Simulation summary

Compound; Space group; Method; Remark; Formation energy [eV/atom]
LaTaSi3; P63/mmc; PET-OMAD-S (machine-learned potential); -; -0.61
RhPdO2; R-3m; r²SCAN+rVV10; -; -0.76
Nb2MoAu2; I4/mmm; optB88-vdW; doubtful: it includes the strain energy of another functional's geometry; -0.15
Cs3Ag2I; P4/mmm; HSE06; -; -0.51